Calculated properties

1. reactant complex for gas-phase oxidative addition of NH3 to Ru(CH2CHCHCH2)(CO)2 to give RuH(CH2CHCHCH2)(NH2)(CO)2, multiplicity = 1: r²SCAN-D4//ωB97X-D3(BJ) (remark: not checked against measurements) enthalpy at 298 K relative to the separated reactants -100.7 kJ/mol
2. the product complex of the gas-phase ligand exchange Sc(N(CH3)2)3 + AlH3 → ScH(N(CH3)2)2 + AlH2(N(CH3)2), singlet: ωB97M-V//ωB97X-D3(BJ) (remark: not checked against measurements) enthalpy at 298 K relative to the separated reactants -242.9 kJ/mol